DFT results

| compound | theory | ε(0) | experiment |
|---|---|---|---|
| zinc-blende boron monophosphide | DFT-r2SCAN | 9 | static permittivity 11 (cubic, 298 K) |